When the [Pt(HSO4)(H2O)3]⁺ cation in water (square planar, singlet, ligand bound by 1 sulfuryl O, protonated at sulfuryl O; ligand, in any protonation state: sulfate) is calculated with ωB97M-V/SMD//B3LYP-D4 with no outer waters, the Pt–O (ligand sulfuryl) Wiberg bond order is 0.40, the smallest Pt–O(water) Wiberg bond index (WBI) is 0.36 and the greatest Pt–Ow Wiberg index among the water ligands is 0.39.